Simulation summary

Crystal & Space group & System & Functional & Remark & Formation energy [eV] \\
\hline
PbSn$_{2}$Te$_{3}$ (lead tin telluride) & Immm & neutral Pb vacancy defect, pure-element reservoirs, 30-atom supercell & rSCAN & doubtful: it includes the strain energy of another functional's geometry & 0.8 \\
MgZn$_{7}$S$_{5}$Se$_{3}$ & P3m1 & neutral S-on-Se antisite (site 3 of 3), pure-element reservoirs, 48-atom supercell & DFT-LDA & doubtful: it includes the strain energy of another functional's geometry & -0.7 \\
Sn$_{2}$Pt$_{3}$S$_{3}$Se$_{7}$ & P3m1 & neutral Se vacancy defect (site 4 of 7), pure-element reservoirs, 45-atom supercell & rVV10 & - & 1.9 \\
Cu$_{4}$Ga$_{3}$AlSe$_{8}$ (copper gallium aluminum selenide) & P1 & neutral Se vacancy defect (site 7 of 8), pure-element reservoirs, 32-atom supercell & DFT-LDA & doubtful: it includes the strain energy of another functional's geometry & 3.1 \\
GaBP2 & P-4m2 & neutral H interstitial, 32-atom cell, from the pure elements & r²SCAN & - & 1.3 \\
SrPtCuAs2 & P4/nmm & neutral Cu vacancy, 30-atom cell, from the pure elements & GGA-PBEsol & - & 0.4 \\
Zr$_{5}$TiN$_{6}$ (zirconium titanium nitride) & C2/m & neutral Zr vacancy defect (site 3 of 3), pure-element reservoirs, 36-atom supercell & r2SCAN+SOC & doubtful: it includes the strain energy of another functional's geometry & 2.7 \\
Sc-Ti-Ru compound Sc$_{5}$TiRu$_{6}$ & Cmmm & neutral Ru vacancy defect (next to 6 Ru, 6 Sc and 2 Ti), pure-element reservoirs, 36-atom supercell & r²SCAN & - & 1.6 \\
Ti-V-Sn compound TiV$_{5}$Sn$_{2}$ & P$\bar{4}$m2 & neutral Sn vacancy defect, pure-element reservoirs, 32-atom supercell & HSE & doubtful: it includes the strain energy of another functional's geometry & 3.4 \\
Ca-Pt-Al compound Ca$_{2}$PtAl$_{3}$ & P6$_{3}$/mmc & neutral Al-on-Pt antisite, pure-element reservoirs, 36-atom supercell & GGA-PBEsol & - & 2.2 \\
In2SSeTe & - & neutral Se-on-Te antisite in a sheet, 35-atom cell, from the pure elements & r2SCAN+rVV10+SOC & doubtful: it includes the strain energy of another functional's geometry & -0.7 \\
Sn$_{2}$BiSbSe$_{5}$ & Cm & neutral Sn-on-Sb antisite, pure-element reservoirs, 36-atom supercell & PET-OMat-S (machine-learned potential) & - & -0.4 \\
Sn$_{4}$PtS$_{10}$ (tin platinum sulfide) & P$\bar{3}$m1 & neutral Pt-on-Sn antisite (site 2 of 2), pure-element reservoirs, 45-atom supercell & DFT-LDA & doubtful: it includes the strain energy of another functional's geometry & -0.3 \\
Ca-Pd-Sn compound Ca$_{2}$Pd$_{6}$Sn & P$\bar{3}$ & neutral Pd vacancy defect, pure-element reservoirs, 27-atom supercell & GGA-PBEsol & - & 1.3 \\
MgZr2Rh & P4mm & neutral Zr vacancy (4-fold site), 32-atom cell, from the pure elements & GGA-PBEsol & - & 3.9 \\
NaBaHgSb (sodium barium mercury antimonide) & F$\bar{4}$3m & neutral Ba vacancy defect, pure-element reservoirs, 32-atom supercell & GGA-PBEsol & doubtful: two programs disagree under PBEsol & 2.8 \\